Simulation summary

[WC] RuFe in Cm (remark: doubtful): electronic density of states near the Fermi level (within about 0.2 eV) = 1.431 states/eV per atom
[PBEsol] cubic perovskite AlLaO₃, (001) biaxial strain, ε∥ = +1.5%, ε⊥ = 0: nearest-neighbor distance averaged over all atoms = 2.060 Å, shortest O–neighbor distance in the first coordination shell = 1.888 Å, longest center-to-vertex distance in the O coordination polyhedron = 1.916 Å
[PBE] ordered InSe₀.₅S₀.₅, ultrathin sheet, +2.4% in-plane biaxial strain (remark: without LO-TO splitting): highest Γ-point phonon frequency = 245 1/cm
[MACE-MPA-0 (machine-learned potential)] InAl3O6 in Pm: volume = 11.2 A^3/atom
[PBE] Ni₉B₂Si₄ in No. 121: a-axis lattice constant = 8.619 Å, c-axis lattice parameter = 4.184 Å
[PBEsol] Sn₄InPdY₂ in No. 123, -3% strain applied along the [110] axis: volume = 22.7 A^3/atom
[PBEsol] AlI3O9 in P63: a-axis lattice constant = 8.931 Å, c-axis lattice parameter = 5.169 Å, volumetric mass density = 5.132 g/cm^3, nearest-neighbor distance averaged over all atoms = 1.840 Å
[PBE] AlYBN₃ in No. 156: directional harmonic mean hole mass ⟨1/mh*⟩⁻¹ = 1.148 m_e
[PBE] Ti₂CaBaO₆ in No. 107: volumetric mass density = 4.603 g/cm^3, nearest-neighbor distance averaged over all atoms = 2.014 Å, a-axis lattice constant = 5.495 Å, avg. NN distance at the Ca site (12 neighbors) = 2.839 Å
[PBEsol] Ga₄TeSeS₂ in No. 42, -0.5% strain applied along the [001] axis: volume = 22.5 A^3/atom
[PBE+U] Tl2Cr4O9 in P-3c1: volume = 11.8 A^3/atom
[PBE] W2TiVO8 in Immm (remark: not the ground state): lowest Γ-point phonon frequency excluding acoustic modes (imaginary reported as negative) = 134.1 1/cm